Calculated properties

## Ti2Sn (P63/mmc), point defect Ca_{Sn}, 1 in 12
PBEsol results
substitutional energy: 3.66 eV

## MgTiFe4 (F-43m), point defect Mn_{Ti}, 1 in 4
PBEsol results
remark: doubtful
near-Fermi-level density of states (DOS, window half-width ≈ 0.4 eV): 0.830 states/eV per atom
spin polarization P close to the Fermi level: 8.72 %
total spin moment per cell: 23.76 Bohr magnetons
largest local spin magnetic moment μ_spin: 2.800 Bohr magnetons